Crystal & System & Functional & Remark & ¹⁷O quadrupole coupling C_Q (eQV_zz/h) [MHz] \\
\hline
amorphous InGaZnO4 quenched at 3 K/ps & O atom (bonded to 1 In, 2 Ga and 1 Zn; 3.23 Å from the defect) at interstitial H (charge +1; as a hydroxyl; nearest metals In at 2.3 Å, Zn at 2.4 Å, Zn at 2.4 Å, Ga at 2.7 Å and In at 2.8 Å) & HSE06 on r2SCAN geometries & such values missed their lab check; a learned potential made the glass; includes a lasting rearrangement of the glass & -2.71 \\